Simulation summary

TlPt2Se3 (space group R-3m)
functional: r2SCAN+rVV10
static εr: 16.9

PbLa2S4 (space group P2221)
functional: r2SCAN+rVV10
static εr: 51.7

ferruccite (sodium fluoroborate)
functional: r2SCAN+rVV10
static εr: 3.9

Sn2SeI2 (space group R-3m)
functional: r2SCAN+rVV10
static εr: 94.5

PbZn(SCN)4 (space group C2)
functional: r2SCAN meta-GGA
static εr: 6.3

Rb3TbF6 (space group R3)
functional: r2SCAN meta-GGA
static εr: 6.8

ZnPt(CN)4 (space group P42/mcm)
functional: r2SCAN meta-GGA
static εr: 3.4

TiSiO4 (titanium orthosilicate) (space group I-4)
functional: r2SCAN meta-GGA
static εr: 4.7
experimental value: Ti0.5Si0.5O2 (alloy): static permittivity 23 (sol-gel film calcined at 600 C, 0.5 kHz to 13 MHz, approximate)